We ran r2SCAN+rVV10 on a gain peak (mostly the bend of NH bonded to two Si) in the infrared difference spectrum (after less before, reacting groups only, field normal to the surface, 20 cm-1 line width) of the step N-H* + SiMe3(NMe2) → N-SiMe3* + HNMe2 on (2×1)-reconstructed Si(100) surface with each dimer capped by one NH₂ and one H and all NH₂ on the same side of the row (cell area 1.2 nm²) (remark: the product may have lower forms) and found that its harmonic wavenumber is 1244 cm-1. We ran r2SCAN+rVV10 on the band of the rock of CH3 bonded to Si (mixed with the antisymmetric Si-C stretch of CH3 bonded to Si; the 2nd highest in wavenumber of 3 such; 2 modes per cell) at the reacting site after the step O-H* + SiMe3(NMe2) → O-SiMe3* + HNMe2 on hydroxylated monoclinic HfO2(-111), with 2.3 terminal OH and 2.3 bridging OH per nm² (1.3 nm² cell) (remark: such values missed their lab check in r2SCAN+rVV10; the product may have lower forms) and found that its ω_harm (intensity-weighted mean) is 748 cm-1 and its harmonic frequency with H replaced by D is 614 cm-1. We ran DFT (PBEsol) on the band of the antisymmetric C-H stretch of CH2 bonded to two C (mixed with the antisymmetric C-H stretch of CH2 bonded to C and Si; one mode per cell) at the reacting site after the step O-H* + Si(nPr)Cl3 → O-Si(nPr)Cl2* + HCl on a-SiO₂ (4.1 OH/nm²) (cell area 1.5 nm²) (remark: such values missed their lab check in r2SCAN+rVV10; one small patch, and a learned potential made the glass; the product may have lower forms) and found that its harmonic wavenumber is 2973 cm-1. When the band of the bend of NH bonded to two Si (the 4th highest in wavenumber of 4 such; one mode per cell) at the reacting site after the step N-H* + Si(nPr)Cl3 → N-Si(nPr)Cl2* + HCl on β-Si₃N₄(0001) surface terminated with 6.0 NH₂ and 6.0 NH per nm² (cell area 1.5 nm²) is calculated with DFT (PBEsol) (remark: such values missed their lab check in r2SCAN+rVV10; the product may have lower forms), the harmonic wavenumber is 966 cm-1. We ran DFT (r2SCAN) on the V_O-Hᵢ complex in monoclinic hafnium zirconate (Pc, no. 7) (polar orthorhombic phase, Hf and Zr in alternate (001) planes, charge -3, at a 3-fold site of O, C1 symmetry, local vibrational mode: the highest of 3) and found that its harmonic wavenumber is 1602 cm-1, its vibrational wavenumber in the harmonic approximation using a cell with 96 sites and a single k point is 1584 cm-1 and its ω_harm (defect H → D) is 1138 cm-1. We ran PBEsol at r2SCAN's lattice on interstitial H in alpha-Al2O3 (R-3c) (charge +1, C1 symmetry, local vibrational mode: the 2nd highest of 3, a bend or wag of H across its bond to O) and found that its harmonic wavenumber is 1296 cm-1.